First-principles data

rhombohedral RbDyS₂(101̄4) covered by face-centered cubic Pt(111)
functional: r2SCAN+rVV10
remark: this method failed a lab check: work of separation
work per unit area to separate the interface into two free surfaces: 1.41 J/m^2

ilmenite-type CaSnO₃(011̄2) covered by cubic GaSb(110)
functional: r2SCAN+rVV10
work per unit area to separate the interface into two free surfaces: 0.660 J/m^2
minimum distance across the interface d_min: 1.93 Å
interface dipole (ID): 1.01 eV

Fm-3m RaF2(110) on Fm-3m BaSe(100)
functional: r2SCAN+rVV10
work per unit area to separate the interface into two free surfaces: 0.401 J/m^2
minimum distance across the interface d_min: 2.58 Å
interface dipole (ID): -0.387 eV

tetragonal Ag₂BaGeS₄(100) covered by trigonal SrMg₂Sb₂(0001)
functional: r2SCAN+rVV10
work per unit area to separate the interface into two free surfaces: 0.462 J/m^2
minimum distance across the interface d_min: 2.55 Å
interface dipole (ID): -0.228 eV